DFT results

* Li2ThSnSe4 (space group P2/m, monoclinic): TPSSh calculated Eg (direct) 1.549 eV
* Li2O (space group Pnma): GGA-PBEsol calculated Eg (direct) 5.658 eV